Computed values

crystal	case	method	remark	Eth (thermochemical, 0 K) [eV]
gas-phase dissociative ionization e⁻ + SiCl3(dmp) → SiCl2(dmp) + Cl⁺ + 2 e⁻	dmp: 3-dimethylaminopropyl	B2GP-PLYP-D3(BJ)//ωB97X-D3(BJ)	not checked against measurements	17.33
gas-phase dissociative ionization e⁻ + Mo(NtBu)Br → MoBr + NtBu⁺ (rearranged) + 2 e⁻	-	B2GP-PLYP-D3(BJ)//ωB97X-D3(BJ)	not checked against measurements	10.89
gas-phase dissociative electron attachment e⁻ + Sc(MeCp)2 → Sc(MeCp) + MeCp⁻	-	ωB97M-V//ωB97X-D3(BJ)	not checked against measurements	2.89
gas-phase dissociative ionization e⁻ + Mo(NtBu)(NH2)2 → Mo(NH2)2⁺ + NtBu + 2 e⁻	-	B2GP-PLYP-D3(BJ)//ωB97X-D3(BJ)	not checked against measurements; a ground state's spin is unsure	11.78
gas-phase dissociative ionization e⁻ + W(OMe)4 → W(OMe)3 + OCH3⁺ (rearranged) + 2 e⁻	-	PBE0-D3(BJ)//ωB97X-D3(BJ)	not checked against measurements	11.35
the gas-phase dissociative electron attachment e⁻ + SMe → CH3 + S⁻	parent molecule: methanethiyl radical	CCSD(T)//ωB97X-D3(BJ)	not checked against measurements	0.99
gas-phase dissociative ionization e⁻ + AlCl(NMe2)2 → AlCl(NMe2) + NMe2⁺ + 2 e⁻	-	B2GP-PLYP-D3(BJ)//ωB97X-D3(BJ)	not checked against measurements; a ground state's spin is unsure; the ion is taken intact, though it has a lower isomer	12.70
gas-phase dissociative attachment (e + HONO → OH⁻ + NO)	parent molecule: nitrous acid	r²SCAN-D4//ωB97X-D3(BJ)	not checked against measurements	0.52